First-principles data

| formula | space group | case | method | remark | result |
|---|---|---|---|---|---|
| orthorhombic Hf4InGe (hafnium indium germanide) | Cmmm | - | GAM | - | near-Fermi-level density of states (DOS, window half-width ≈ 0.2 eV) 0.516 states/eV per atom |
| orthorhombic Ca-Ce-Ir compound Ca2CeIr | Cmcm | - | HSE03 | - | near-Fermi-level density of states (DOS, window half-width ≈ 0.2 eV) 0.494 states/eV per atom; spin polarisation of the electronic states near the Fermi level 3.28 %; largest atomic spin magnetic moment 0.973 Bohr magnetons |
| orthorhombic CoNiB2 (cobalt nickel boride) | Pmc21 | - | AM05 | doubtful: the average over energy may be far from the value at the Fermi level itself, and can even change the other way | near-Fermi-level density of states (DOS, window half-width ≈ 0.2 eV) 0.589 states/eV per atom |
| orthorhombic Y4Sb3Bi | Cmmm | - | optB86b-vdW | - | near-Fermi-level density of states (DOS, window half-width ≈ 0.2 eV) 0.138 states/eV per atom |
| α-WB | I41/amd | - | MS1 | - | near-Fermi-level density of states (DOS, window half-width ≈ 0.2 eV) 0.291 states/eV per atom |
| 1T-HfTe2 | P-3m1 | +1.6% uniaxial strain along [11-20], other dimensions held | OFR2 | - | near-Fermi-level density of states (DOS, window half-width ≈ 0.2 eV) 0.180 states/eV per atom; mean Fermi velocity ⟨vF⟩ 3.402 10⁵ m/s |
| monoclinic ordered Hf0.5Zr0.5SeTe | Cm | - | r²SCAN+D3(BJ) | - | near-Fermi-level density of states (DOS, window half-width ≈ 0.2 eV) 0.105 states/eV per atom |
| rock-salt GaTe | Fm-3m | -0.5% uniaxial strain along [110] | r2SCAN | - | near-Fermi-level density of states (DOS, window half-width ≈ 0.2 eV) 0.393 states/eV per atom; mean Fermi velocity ⟨vF⟩ 11.46 10⁵ m/s; energy relative to the unstrained structure 0.086 meV per atom; tension-positive uniaxial stress -0.295 GPa |
| orthorhombic Pt-Ag-Cu compound PtAg3Cu4 | Pmm2 | - | r2SCAN | - | near-Fermi-level density of states (DOS, window half-width ≈ 0.2 eV) 0.233 states/eV per atom |
| orthorhombic Sr-Pd-Al compound Sr2Pd2Al | Fdd2 | -1% equibiaxial strain in (001) | r2SCAN | - | near-Fermi-level density of states (DOS, window half-width ≈ 0.2 eV) 0.514 states/eV per atom; energy relative to the unstrained structure 1.587 meV per atom; average in-plane stress (σxx + σyy)/2 (tensile > 0) -0.990 GPa |
| hexagonal Nb-Au compound NbAu2 | P6/mmm | -4.5% biaxial strain parallel to (11-20), zero out-of-plane strain | rev-vdW-DF2 | - | near-Fermi-level density of states (DOS, window half-width ≈ 0.2 eV) 0.302 states/eV per atom; energy relative to the unstrained structure 119.0 meV per atom; average in-plane stress (σxx + σyy)/2 (tensile > 0) -27.92 GPa |
| rhombohedral AuAgO2 (gold silver oxide) | R-3m | - | rSCAN | - | near-Fermi-level density of states (DOS, window half-width ≈ 0.2 eV) 0.427 states/eV per atom; mean Fermi velocity ⟨vF⟩ 3.334 10⁵ m/s |
| hexagonal Mo-Pt compound MoPt3 | P63/mmc | at the lattice parameters of MoNi3 | PBEsol | - | near-Fermi-level density of states (DOS, window half-width ≈ 0.2 eV) 0.624 states/eV per atom |
| cubic SrVO3 | - | - | AM05+U | - | near-Fermi-level density of states (DOS, window half-width ≈ 0.2 eV) 0.291 states/eV per atom; spin polarisation of the electronic states near the Fermi level 100 %; largest atomic spin magnetic moment 1.130 Bohr magnetons |
| monoclinic Rh-Pt-Ni compound Rh3Pt2Ni | C2/m | - | r2SCAN | - | near-Fermi-level density of states (DOS, window half-width ≈ 0.2 eV) 1.168 states/eV per atom; spin polarisation of the electronic states near the Fermi level -2.78 %; isotropic shear modulus μ (Hill approximation) 119.2 GPa; VRH Young's modulus 308.1 GPa; largest atomic spin magnetic moment 1.081 Bohr magnetons; Poisson's ratio νH in the Hill approximation 0.293 |
| monoclinic SnC (tin carbide) | P21/m | at 2.5 GPa | r2SCAN | - | near-Fermi-level density of states (DOS, window half-width ≈ 0.2 eV) 0.293 states/eV per atom |
| tetragonal LaCo2B2 (lanthanum cobalt boride) | I4/mmm | - | LDA | - | near-Fermi-level density of states (DOS, window half-width ≈ 0.2 eV) 0.431 states/eV per atom |
| B1 GaAs | - | - | LDA (VWN) | - | near-Fermi-level density of states (DOS, window half-width ≈ 0.2 eV) 0.549 states/eV per atom; mean Fermi velocity ⟨vF⟩ 9.476 10⁵ m/s |
| monoclinic ordered PdGe0.5Si0.5 | P21 | at the lattice parameters of Ni2GeSi | HSE06 | - | near-Fermi-level density of states (DOS, window half-width ≈ 0.2 eV) 0.188 states/eV per atom |
| orthorhombic ordered TiAuAl1.5Ga0.5 | Fmmm | - | PBEsol | - | near-Fermi-level density of states (DOS, window half-width ≈ 0.2 eV) 0.493 states/eV per atom |
| PdNiGe2 | P21/m | -2.4% uniaxial strain along [001] | HSE06 | - | near-Fermi-level density of states (DOS, window half-width ≈ 0.2 eV) 0.234 states/eV per atom; energy relative to the unstrained structure 2.532 meV per atom; tension-positive uniaxial stress -2.396 GPa |
| tetragonal Ca-Au-Al compound Ca2Au5Al2 | P4/mmm | +1% biaxial strain parallel to (100), zero out-of-plane strain | MS2 | doubtful | near-Fermi-level density of states (DOS, window half-width ≈ 0.2 eV) 0.426 states/eV per atom |
| BaZn2Bi2 | I4/mmm | +1.5% uniaxial strain along [110] | r2SCAN | - | near-Fermi-level density of states (DOS, window half-width ≈ 0.2 eV) 0.234 states/eV per atom |
| epsilon-Au3In | - | shear strain of +1.5% between the [010] and [100] directions | r2SCAN | - | near-Fermi-level density of states (DOS, window half-width ≈ 0.2 eV) 0.292 states/eV per atom; energy relative to the unstrained structure 0.480 meV per atom; stress in shear 0.505 GPa |
| orthorhombic Mg-Ru-Ga compound MgRuGa | Amm2 | - | HISS | - | near-Fermi-level density of states (DOS, window half-width ≈ 0.2 eV) 0.255 states/eV per atom |
| tetragonal Ta-W-Co compound TaWCo6 | I4mm | - | PBEsol | - | near-Fermi-level density of states (DOS, window half-width ≈ 0.2 eV) 1.092 states/eV per atom |
| MnP-type ZrTe | Pnma | at 2 GPa | MS-PBEl | - | near-Fermi-level density of states (DOS, window half-width ≈ 0.2 eV) 0.392 states/eV per atom |
| tetragonal Mo-Al compound Mo3Al4 | I4/mmm | - | PBEsol | - | near-Fermi-level density of states (DOS, window half-width ≈ 0.2 eV) 0.678 states/eV per atom; isotropic shear modulus μ (Hill approximation) 72.10 GPa; VRH Young's modulus 188.4 GPa; elastic modulus C11 210.3 GPa; elastic modulus C12 161.4 GPa; elastic modulus C13 118.5 GPa |
| tetragonal Ni5GaP (nickel gallium phosphide) | P4/mmm | +0.8% equibiaxial strain in (100) | SCAN+rVV10 | - | near-Fermi-level density of states (DOS, window half-width ≈ 0.2 eV) 0.175 states/eV per atom |
| cubic Mo-Ru compound Mo7Ru | Im-3m | at the lattice parameters of V7Ru | PBEsol | - | near-Fermi-level density of states (DOS, window half-width ≈ 0.2 eV) 0.894 states/eV per atom; isotropic shear modulus μ (Hill approximation) 176.2 GPa; VRH Young's modulus 475.1 GPa; elastic modulus C11 744.4 GPa; elastic modulus C12 411.7 GPa; elastic modulus C44 183.0 GPa |
| orthorhombic Nb-V-Fe compound Nb3V3Fe2 | Fmmm | Fmmm ordering, 50% unlike pairs | PBEsol | - | near-Fermi-level density of states (DOS, window half-width ≈ 0.2 eV) 0.755 states/eV per atom; total energy minus that of the Fmmm configuration in which 75% of pairs are unlike -19.2 meV per atom |
| cubic Nb-Co compound NbCo3 | Fm-3m | at the lattice parameters of NbCu3 | HSE06 | - | near-Fermi-level density of states (DOS, window half-width ≈ 0.2 eV) 0.744 states/eV per atom; spin polarisation of the electronic states near the Fermi level -17.21 %; largest atomic spin magnetic moment 2.252 Bohr magnetons |